Computed values

With r2SCAN+U, we obtain for a (0 0 1)-oriented MnFeF₅ surface [P2₁/c, monoclinic] an ionisation energy of 6.71 eV. Calculations on the (101) surface of Cs2LaF5 [Pnma] with DFT-r2SCAN yield an ionisation energy of 6.89 eV. Calculations on the (110) surface of HgGa6GeAs8 [F-43m] with DFT-r2SCAN yield an ionisation energy of 4.68 eV. With DFT-r2SCAN, we obtain for a (1 1 2)-oriented Ba(O₂)Cl surface [P4̄m2, tetragonal] an ionisation energy of 4.64 eV. With r2SCAN+U, we obtain for a (1 0 0)-oriented CrWF₆ surface [P2₁/m, monoclinic] an ionisation energy of 6.26 eV. With r2SCAN+rVV10, we obtain for a (0 0 1)-oriented MgZnScAlS₅ surface [P2₁/m, monoclinic] an ionisation energy of 7.15 eV. With DFT-r2SCAN, we obtain for the (010) surface of MgAl2O4 [Pmn21] an ionisation energy of 5.56 eV. With DFT-r2SCAN, we obtain for a (0 0 1)-oriented K₃Tc₂O₄F₃ surface [I4/mmm, tetragonal] an ionisation energy of 1.55 eV. Calculations on a (112̄0)-oriented cesium iodate surface [R3m, rhombohedral] with DFT-r2SCAN yield an ionisation energy of 6.44 eV. Calculations on a (1 1 0)-oriented LiAsN₂ surface [I4̄2d, tetragonal] with DFT-r2SCAN yield an ionisation energy of 6.28 eV. With DFT-r2SCAN, we obtain for a (1 0 2)-oriented ZnBe₃O₄ surface [I4̄2m, tetragonal] an ionisation energy of 6.72 eV. Calculations on a (1 0 0)-oriented (H₃O)LiSO₄ surface [Pna2₁, orthorhombic] with DFT-r2SCAN yield an ionisation energy of 7.61 eV. With DFT-r2SCAN, we obtain for a (1 1 0)-oriented aluminium phosphate surface [Pnma, orthorhombic] an ionisation energy of 7.78 eV. Calculations on a (0 1 0)-oriented Cd₃SeS₂ surface [Cc, monoclinic] with r2SCAN+rVV10 yield an ionisation energy of 6.19 eV. Calculations on a (011̄2)-oriented CrMoO₃ surface [P3̄, trigonal] with r2SCAN+U yield an ionisation energy of 4.70 eV. With r2SCAN+rVV10, we obtain for a (1 1 1̄)-oriented RbCdInBi₂ surface [P2₁/m, monoclinic] an ionisation energy of 3.81 eV. With r2SCAN+U, we obtain for a (1 1 1̄)-oriented Mn₅SiO₁₂ surface [P1̄, triclinic] an ionisation energy of 7.49 eV. With r2SCAN+rVV10, we obtain for the (103) surface of Y2O2Se [I4/mmm] an ionisation energy of 4.31 eV. Calculations on a (0 0 1)-oriented CrSeI surface [Pmmn, orthorhombic] with r2SCAN+rVV10 yield an ionisation energy of 5.77 eV. Calculations on a (1 1 0)-oriented half-Heusler FeTiTe surface (no spin) with DFT-r2SCAN yield an ionisation energy of 3.83 eV. Calculations on a (011̄2)-oriented aluminium vanadate surface [P3₁21, trigonal] with DFT-r2SCAN yield an ionisation energy of 8.21 eV. With DFT-r2SCAN, we obtain for the (001) surface of Ge3N4 [P21/m] an ionisation energy of 4.44 eV. Calculations on a (0001)-oriented manganese antimonate surface [P3̄1m, trigonal] with DFT-r2SCAN yield an ionisation energy of 5.91 eV. With DFT-r2SCAN, we obtain for a (0 1 0)-oriented Cs₃Ag₃Bi₂ surface [Cmce, orthorhombic] an ionisation energy of 2.02 eV. With DFT-r2SCAN, we obtain for a (1 1 0)-oriented Mn₂PtO₆ surface [P4₂/mnm, tetragonal] an ionisation energy of 7.03 eV. With DFT-r2SCAN, we obtain for a (101̄0)-oriented NaBaP surface [P6₃/mmc, hexagonal] an ionisation energy of 2.06 eV. Calculations on a (0001)-oriented MgB₁₂H₉ surface [P3̄m1, trigonal] with DFT-r2SCAN yield an ionisation energy of 4.42 eV. Calculations on a (101̄0)-oriented aluminum arsenate surface [P6̄2c, hexagonal] with r2SCAN+rVV10 yield an ionisation energy of 8.49 eV. Calculations on a (0 1 0)-oriented Ga₂Se₂S surface [Cc, monoclinic] with r2SCAN+rVV10 yield an ionisation energy of 6.04 eV. When TiO2 (phase not stated) is measured, the ionisation energy is 7.3 eV. Calculations on a (1 1 2)-oriented titanium dioxide surface [P4₂/nmc, tetragonal] with DFT-r2SCAN yield an ionisation energy of 7.81 eV. With DFT-r2SCAN, we obtain for a (0001)-oriented rhombohedral aluminum carbide surface an ionisation energy of 4.13 eV. Calculations on a (1 0 0)-oriented gamma-sodium aluminate surface with r2SCAN+rVV10 yield an ionisation energy of 5.03 eV.